Computed values

| Formula | System | Theory | Remark | Result |
|---|---|---|---|---|
| N substituting for one Ti atom at a depth of 1.3 Å in Al-terminated Al3Ti(110) | off-site relaxation of N | BEEF-vdW on rescaled rev-vdW-DF2 geometries | the same calculation in rev-vdW-DF2 missed its lab check on pure metals; metastable, as a structure with a displaced host atom lies lower | substitution energy E_sub with NH3 gas minus 3/2 H2 as the N reservoir and solid Ti as the Ti reservoir 2.46 eV; E_segr from a like site at 4.0 Å depth to this site (negative if exothermic) 0.00 eV |
| Ag substituting for one Rh atom in the first layer of the Rh(110) surface | - | r2SCAN+rVV10 on rescaled rev-vdW-DF2 geometries | the same calculation in rev-vdW-DF2 missed its lab check on pure metals | Ag-for-Rh substitution energy vs. solid silver and rhodium -0.30 eV; E_segr from a like site at 5.2 Å depth to this site (negative if exothermic) -1.40 eV |
| In in place of one Nb atom 0.7 Å below the Si-terminated NbSi2(10-12) surface | In relaxes off the site | r2SCAN+rVV10 on rescaled rev-vdW-DF2 geometries | the same calculation in rev-vdW-DF2 missed its lab check on pure metals | substitution energy E_sub with InH3 gas minus 3/2 H2 as the In reservoir and solid Nb as the Nb reservoir -0.56 eV; E_segr from a like site at 4.1 Å depth to this site (negative if exothermic) -2.93 eV |
| substitutional B at the Co site 0.1 Å below the Co/Si-terminated CoSi(100) surface | - | RPBE on rescaled rev-vdW-DF2 geometries | the same calculation in rev-vdW-DF2 missed its lab check on pure metals; the clean slab may be magnetic | formation energy of substitutional B on the Co site relative to BH3(g) − 3/2 H2(g) and ferromagnetic Co(s) 0.57 eV |
| Ir(100) with one Ir atom 3.8 Å below the surface replaced by Hf | - | RPBE on rescaled rev-vdW-DF2 geometries | the same calculation in rev-vdW-DF2 missed its lab check on pure metals; the real surface reconstructs, unlike this one | Hf-for-Ir substitution energy vs. solid hafnium and iridium -2.13 eV |
| one tantalum atom incorporated on the nickel sublattice of NiAl at 0.2 Å below the Al/Ni-terminated (110) face | - | r2SCAN+rVV10 on rescaled rev-vdW-DF2 geometries | the same calculation in rev-vdW-DF2 missed its lab check on pure metals | substitution energy ΔE_sub (Ta source: solid Ta, Ni sink: bulk ferromagnetic Ni) 2.12 eV; E_segr from a like site at 4.2 Å depth to this site (negative if exothermic) -0.69 eV |
| single C-for-Ni substitution in the outermost atomic layer of the Ni-terminated (100) facet of δ-Ni2Si | b < a < c setting, C relaxes off-site | r2SCAN+rVV10 on rescaled rev-vdW-DF2 geometries | the same calculation in rev-vdW-DF2 missed its lab check on pure metals; the clean slab may be magnetic | E_sub (C vs. CH4(g) − 2 H2(g), Ni vs. FM solid Ni) 3.19 eV |
| N in place of one Ti atom 4.2 Å below the TiN(100) surface | off-site relaxation of N | rev-vdW-DF2 | this method missed its lab check on pure metals; run without spin, though it may be magnetic | substitution energy E_sub with NH3 gas minus 3/2 H2 as the N reservoir and solid Ti as the Ti reservoir 7.72 eV |
| substitutional Ti at the Al site 4.2 Å below the Al/Ru-terminated RuAl(110) surface | - | r2SCAN+rVV10 on rescaled rev-vdW-DF2 geometries | the same calculation in rev-vdW-DF2 missed its lab check on pure metals; the slab may have a lower magnetic state | Ti-for-Al substitution energy vs. solid titanium and aluminum -0.67 eV |
| Si in place of one Rh atom 0.8 Å below the Si-terminated MnP-type RhSi(011) surface | cell edges b₀ < a₀ < c₀ | rev-vdW-DF2 | this method missed its lab check on pure metals; metastable, as a structure with a displaced host atom lies lower | Si-for-Rh substitution energy vs. solid silicon and rhodium 1.84 eV |
| Ge in place of one Ru atom 2.2 Å below the Ru/Si-terminated CsCl-type RuSi(110) surface | - | BEEF-vdW on rescaled rev-vdW-DF2 geometries | the same calculation in rev-vdW-DF2 missed its lab check on pure metals; metastable, as a structure with a displaced host atom lies lower | Ge-for-Ru substitution energy vs. solid germanium and ruthenium 3.27 eV; E_segr from a like site at 4.2 Å depth to this site (negative if exothermic) -0.88 eV |
| substitutional Cl at the Al site 2.2 Å below the Al/Rh-terminated RhAl(110) surface | - | r2SCAN+rVV10 on rescaled rev-vdW-DF2 geometries | the same calculation in rev-vdW-DF2 missed its lab check on pure metals | ΔE for host + HCl(g) → host with Cl replacing one Al + ½ H2(g) + Al(s) 5.95 eV; E_segr from a like site at 4.3 Å depth to this site (negative if exothermic) -0.69 eV |